Simulation summary

Calculations on the reaction Ru(EtCp)(dmpd)* + O* → Ru(CH3C(CH)CHC(CH2)CH3)(EtCp)* + OH* on Ru(10-15) precovered with 5.9 O per nm² (1.69 nm² cell, dmpd: 2,4-dimethylpentadienyl) with rev-vdW-DF2 (remark: this method missed its lab check on clean surfaces' barriers; the layer rearranges into a higher form than its reference, and a lower one may exist; the barrier may be far too high, as the path may not begin at the reactant's lowest pose; the search may have missed a lower arrangement of the layer) yield an activation barrier from the separately adsorbed reactants of 2.04 eV. With r2SCAN+rVV10//rev-vdW-DF2, we obtain for the reaction Rh(C2H4)2(acac)* + O* → Rh(C2H4)2* + CH3C(O)2CHC(CH3)O* on Rh(100) (acac: acetylacetonate) (remark: the same calculation in rev-vdW-DF2 missed its lab check; only an estimate, as no saddle converged) an activation barrier from the separately adsorbed reactants of 2.01 eV. Calculations on the reaction Mo(PhEt)2* + O* → Mo(PhEt)* + cyclo[C(CH2CH3)(O)CHCHCHCHCH]* on Mo(110) precovered with 9.1 O per nm² (1.75 nm² cell, PhEt: ethylbenzene) with optB88-vdW//rev-vdW-DF2 (remark: the same calculation in rev-vdW-DF2 missed its lab check on clean surfaces' barriers; includes a transfer of charge that depends on the cell, and is probably overstated; the path may rise further; only an estimate, as no saddle converged) yield an activation barrier from the separately adsorbed reactants of 1.89 eV. With RPBE//rev-vdW-DF2, we obtain for cyclo[CCCH2CH2CHCHCH2CH2]* + O* → cyclo[CCCH2CH2CCHCH2CH2]* + OH* on Ir(100) an activation barrier from the separately adsorbed reactants of 1.09 eV.